Simulation summary

OH-functionalized amorphous SiO2 (4.1 groups/nm²), reaction O-H* + SiHCl3 → O-SiCl3* + H2 (first ligand exchange), 1.45 nm² surface cell by transition-state theory on RPBE//r2SCAN+rVV10 (remark: r2SCAN+rVV10 missed its lab check on barriers; one patch of a glass that a learned potential made) → log10(r/s⁻¹) per free site from the gas at 1 Torr and 100 °C -18.6, log10(r/s⁻¹) per free site from the gas at 1 Torr and 200 °C -14.6, log10(r/s⁻¹) per free site from the gas at 1 Torr and 300 °C -11.9, log10(r/s⁻¹) per free site from the gas at 1 Torr and 400 °C -10.0
otherwise H-saturated Si(001)(2×1), reaction GeCl4(g) → GeCl3* + Cl* (dissociative adsorption) at neighbouring atoms of two dimers in one row (bare Ge and bare Ge), surface cell area 2.36 nm² by transition-state theory on rev-vdW-DF2//r2SCAN+rVV10 (remark: r2SCAN+rVV10 missed its lab check on barriers; a lower path may exist; its electronic state is in doubt) → log10(rate/s⁻¹) per free site from the gas at 1 Torr, 400 °C 3.5, log10(rate/s⁻¹) per free site from the gas at 1 Torr, 600 °C 3.2, log10(rate/s⁻¹) per free site from the gas at 1 Torr, 800 °C 3.0, log10(rate/s⁻¹) per free site from the gas at 1 Torr, 1000 °C 3.0, log10(k/s⁻¹) from the adsorbed state at 400 °C 12.0, log10(k/s⁻¹) from the adsorbed state at 600 °C 12.1
β-Si3N4(0001) with surface group densities of 6.0 nm⁻² for NH2 and 6.0 nm⁻² for NH, etch step (*N)2(*NH)GeF + H2O(g) → (*N)2GeF(OH)···*NH2 (H2O adding across the Ge-N back bond (to *NH); Ge in place of the reacting Si atom), 1.50 nm² supercell by transition-state theory on HSE06-D3(BJ)//r2SCAN+rVV10 (remark: r2SCAN+rVV10 missed its lab check on barriers) → log10(r/s⁻¹) for barrier crossing per vacant site from the gas at 1 Torr and 25 °C -14.7, log10(r/s⁻¹) for barrier crossing per vacant site from the gas at 1 Torr and 250 °C -7.7, log10(r/s⁻¹) for barrier crossing per vacant site from the gas at 1 Torr and 600 °C -3.9, log10(k/s⁻¹) for barrier crossing from the adsorbed state at 25 °C -11.7, log10(k/s⁻¹) for barrier crossing from the adsorbed state at 250 °C -2.0, log10(k/s⁻¹) for barrier crossing from the adsorbed state at 600 °C 3.2
Cl-covered Si(001)-2×1, reaction SiH3(g) + Cl* → SiH3Cl(g) (abstraction by a radical) at a surface Si atom, 2.36 nm² cell by transition-state theory on rev-vdW-DF2//r2SCAN+rVV10 (remark: r2SCAN+rVV10 missed its lab check on barriers; a barrierless path may exist) → log10(rate/s⁻¹) per free site from the gas at 1 Torr, 400 °C 3.9, log10(rate/s⁻¹) per free site from the gas at 1 Torr, 600 °C 4.0, log10(rate/s⁻¹) per free site from the gas at 1 Torr, 800 °C 4.0, log10(rate/s⁻¹) per free site from the gas at 1 Torr, 1000 °C 4.1
clean Ge(001)-2×1, reaction SiH3CH3(g) → SiH2CH3* + H* (dissociative adsorption) at the two atoms of one dimer (bare Ge and bare Ge), 2.56 nm² cell by transition-state theory on rev-vdW-DF2//r2SCAN+rVV10 (remark: r2SCAN+rVV10 missed its lab check on barriers) → log10(rate/s⁻¹) per free site from the gas at 1 Torr, 300 °C -1.0, log10(rate/s⁻¹) per free site from the gas at 1 Torr, 400 °C -0.6, log10(rate/s⁻¹) per free site from the gas at 1 Torr, 500 °C -0.2, log10(k/s⁻¹) from the adsorbed state at 300 °C 6.5, log10(k/s⁻¹) from the adsorbed state at 400 °C 7.3, log10(k/s⁻¹) from the adsorbed state at 500 °C 8.0
adsorbate-free ZrN(100), etch step *NH + HCl(g) → Cl (on 1 Zr) + *NH-H (HCl splitting its H-Cl bond; once the site has reacted with 1 HCl), surface unit cell of 1.36 nm² by transition-state theory on RPBE//r2SCAN+rVV10 (remark: not checked against measurements; a barrierless path may exist) → log10(rate/s⁻¹) per free site, from the gas at 1 Torr and 600 °C 2.0
chlorinated monoclinic HfO2(-111), with 2.3 terminal Cl and 6.9 bridging Cl per nm², etch step *HfCl3 + HCl(g) → *HfCl3-Cl + H (on 1 O) (HCl splitting its H-Cl bond), 1.31 nm² cell by transition-state theory on ωB97M-V//r2SCAN+rVV10 (remark: not checked against measurements; includes the strain of a crowded layer) → log10(rate/s⁻¹) per free site, from the gas at 1 Torr and 25 °C -20.2, log10(rate/s⁻¹) per free site, from the gas at 1 Torr and 250 °C -10.6, log10(rate/s⁻¹) per free site, from the gas at 1 Torr and 600 °C -5.4, log10(k/s⁻¹) from the adsorbed state at 25 °C -15.0, log10(k/s⁻¹) from the adsorbed state at 250 °C -3.7, log10(k/s⁻¹) from the adsorbed state at 600 °C 2.3
surface-fluorinated bixbyite In2O3(111) (F coverage: 3.4 atoms/nm²), ligand transfer F* + SiCl4 → Cl* + SiFCl3, which hands Cl to a top In atom (originally bonded to 3 O and 3 F), surface unit cell of 1.78 nm² by transition-state theory on rev-vdW-DF2//r2SCAN+rVV10 (remark: r2SCAN+rVV10 missed its lab check on barriers) → log10(rate/s⁻¹) per free site, from the gas at 1 Torr and 150 °C -5.8, log10(rate/s⁻¹) per free site, from the gas at 1 Torr and 250 °C -4.5, log10(rate/s⁻¹) per free site, from the gas at 1 Torr and 350 °C -3.6, log10(k/s⁻¹) from the adsorbed state at 150 °C 1.5, log10(k/s⁻¹) from the adsorbed state at 250 °C 3.4, log10(k/s⁻¹) from the adsorbed state at 350 °C 4.7
clean AlN(0001)-2×2 with Al adatoms, reaction C3H8(g) → CH(CH3)2* + H* (dissociative adsorption; CH(CH3)2 goes to the Al rest atom and H to the Al adatom) at an adatom and the nearest rest atom (bare Al and bare Al), 1.00 nm² cell by transition-state theory on HSE06-D3(BJ)//r2SCAN+rVV10 (remark: r2SCAN+rVV10 missed its lab check on barriers) → log10(rate/s⁻¹) per free site from the gas at 1 Torr, 1100 °C 0.0, log10(rate/s⁻¹) per free site from the gas at 1 Torr, 1350 °C 0.5, log10(rate/s⁻¹) per free site from the gas at 1 Torr, 1600 °C 0.8
4H-SiC(000-1) with single-bilayer steps and hydrogen passivation everywhere but the reaction site, reaction C2H4(g) → C2H4* (addition to dangling bonds; one C atom bonds to each site) at an atom of a step's edge and a top atom bonded to it (bare Si and bare C), surface cell area 2.62 nm² by transition-state theory on ωB97M-V//r2SCAN+rVV10 (remark: r2SCAN+rVV10 missed its lab check on barriers) → log10(rate/s⁻¹) per free site from the gas at 1 Torr, 1100 °C 2.6, log10(rate/s⁻¹) per free site from the gas at 1 Torr, 1350 °C 2.6, log10(rate/s⁻¹) per free site from the gas at 1 Torr, 1600 °C 2.6, log10(k/s⁻¹) from the adsorbed state at 1100 °C 10.7
monolayer MoS2, with one top S in 16 missing, etch step HF(g) → F (on 1 Mo) + H (on 2 Mo) (HF splitting its H-F bond, starting over Mo and S), 1.40 nm² supercell by transition-state theory on HSE06-D3(BJ)//r2SCAN+rVV10 (remark: not checked against measurements) → log10(r/s⁻¹) for barrier crossing per vacant site from the gas at 1 Torr and 25 °C -2.8, log10(r/s⁻¹) for barrier crossing per vacant site from the gas at 1 Torr and 250 °C -0.5, log10(r/s⁻¹) for barrier crossing per vacant site from the gas at 1 Torr and 600 °C 0.9, log10(k/s⁻¹) for barrier crossing from the adsorbed state at 25 °C 2.3, log10(k/s⁻¹) for barrier crossing from the adsorbed state at 250 °C 6.0
hydrogen-covered GaN(0001), reaction Ga(CH3)3(g) + H* → Ga(CH3)2* + CH4(g) (exchange with a surface group; the molecule's C atom bonds to the surface group's H atom, and the rest of the molecule stays on the surface) at a surface Ga atom, H on 3 of every 4 surface atoms, 1.05 nm² slab cell by transition-state theory on RPBE//r2SCAN+rVV10 (remark: not checked against measurements; other bonds change too) → log10(rate/s⁻¹) per free site from the gas at 1 Torr, 700 °C -10.5, log10(rate/s⁻¹) per free site from the gas at 1 Torr, 900 °C -8.6, log10(rate/s⁻¹) per free site from the gas at 1 Torr, 1100 °C -7.3
amorphous InGaZnO4 with 6.9 OH per nm², reaction O-AlMe2* + H2O → O-AlMe(OH)* + CH4 (co-reactant's ligand exchange; following O-H* + AlMe3 → O-AlMe2* + CH4; the grafted Al is bonded to one O and one OH of the surface), 1.16 nm² cell by transition-state theory on r2SCAN+rVV10 (remark: this method missed its lab check on barriers; one patch of a glass that a learned potential made; other bonds change too; the barrier may be largely the molecule's release from another site) → log10(rate/s⁻¹) per free site from the gas at 1 Torr, 200 °C 2.5, log10(rate/s⁻¹) per free site from the gas at 1 Torr, 300 °C 2.3, log10(rate/s⁻¹) per free site from the gas at 1 Torr, 400 °C 2.1, log10(k/s⁻¹) from the adsorbed state at 100 °C 2.7, log10(k/s⁻¹) from the adsorbed state at 200 °C 4.8, log10(k/s⁻¹) from the adsorbed state at 300 °C 6.1